Computed values

We ran HSE06 on O interstitial near the amorphous SiO$_2$/amorphous InGaZnO$_4$ interface (site in a-InGaZnO$_4$ at 1.1 Å from interface no. 2, bound to 3 In in the +2 state and to 1 Ga plus 2 Zn in the -2 state) (remark: one site in one model; the glass itself may hold the carrier; the defect moves or rebonds away from this site; not converged with the cell's size; this method missed its lab check; includes rebonding) and found that its vertical defect level above the valence band edge of amorphous InGaZnO$_4$, charge state +2 to +1 is 2.46 eV, its ionic relaxation energy in charge state +1 after a vertical transition from charge state +2 is 1.78 eV and its ΔQ = (Σ m$_i$ ΔR_i²)^½ between charge states +2 and +1 is 7.6 amu^½ Å.

We ran HSE06 on oxygen vacancy near the a-HfO$_2$/a-InGaZnO$_4$ interface (2.7 Å from interface 1 in a-InGaZnO$_4$, coordinated by 1 Ga, 1 In and 1 Zn) (remark: one site in one model; a metastable level; the glass itself may hold the carrier; this method missed its lab check; includes rebonding) and found that its vertical defect level above the valence band edge of amorphous InGaZnO$_4$, charge state +1 to 0 is 3.37 eV, its ionic relaxation energy in charge state 0 after a vertical transition from charge state +1 is 0.91 eV, its vertical defect level above the valence band edge of amorphous InGaZnO$_4$, charge state 0 to +1 is 1.19 eV, its ionic relaxation energy in charge state +1 after a vertical transition from charge state 0 is 1.27 eV and its ΔQ = (Σ m$_i$ ΔR_i²)^½ between charge states +1 and 0 is 8.6 amu^½ Å.